Task: estimate the rVV10 result for Ga8Te4Se3S (No. 1).
Answer: cell length a 4.000 Å, unit cell dimension b 6.902 Å and unit-cell edge length c 16.93 Å

Task: estimate the r²SCAN+SOC result for Cd substituting for Sb (9-fold site) in Pd6BaSb4 (No. 187) (1 in 12).
Answer: substitutional energy 0.43 eV